First-principles data

cubic Pt in Fm-3m, unsupported (111) film with a thickness of 0.68 nm, made, 3 atomic planes, ordered array of 7.5 Cl adatoms per nm² on the upper surface by PBEsol → relaxed interlayer spacing (layers 1 and 2 from the top) 2.299 Å, relaxed interlayer spacing (layers 2 and 3 from the top) 2.297 Å
orthorhombic TiSi (titanium silicide) in Pnma, unsupported (100) film with a thickness of 2.93 nm, made, 36-atomic-layer slab, Ti-terminated on both sides, unrelaxed spacing of 0.86 Å to the subsurface Si layer by r2SCAN → relaxed interlayer spacing (layers 1 and 2 from the top) 0.324 Å, relaxed interlayer spacing (layers 2 and 3 from the top) 0.770 Å, relaxed interlayer spacing (layers 3 and 4 from the top) 0.845 Å
tetragonal W2N (tungsten nitride) in I41/amd, unsupported (001) film with a thickness of 1.18 nm, made, 18-atomic-layer slab, W-terminated on both sides, unrelaxed spacing of 0.14 Å to the subsurface N layer by r2SCAN → relaxed interlayer spacing (layers 1 and 2 from the top, negative as they have swapped) -0.254 Å, relaxed interlayer spacing (layers 2 and 3 from the top) 0.350 Å, relaxed interlayer spacing (layers 3 and 4 from the top) 1.618 Å
OsSi in Pm-3m, free-standing 1.03 nm thick (100) film, 7 atomic layers, both faces Si-terminated by r2SCAN (remark: magnetic here, unlike the bulk, perhaps spuriously) → relaxed interlayer spacing (layers 1 and 2 from the top) 1.468 Å, relaxed interlayer spacing (layers 2 and 3 from the top) 1.458 Å, relaxed interlayer spacing (layers 3 and 4 from the top) 1.487 Å
cubic intermetallic ScAl in Pm-3m, unsupported (110) film with a thickness of 0.72 nm, made, 3-atomic-layer-thick film by r2SCAN → relaxed interlayer spacing (layers 1 and 2 from the top) 2.440 Å, relaxed interlayer spacing (layers 2 and 3 from the top) 2.440 Å
Ni2Al3 in P-3m1, free-standing 0.42 nm thick (10-10) film, 4 atomic layers, both faces Al-terminated by r2SCAN → relaxed interlayer spacing (layers 1 and 2 from the top) 1.042 Å, relaxed interlayer spacing (layers 2 and 3 from the top) 1.214 Å, relaxed interlayer spacing (layers 3 and 4 from the top) 1.042 Å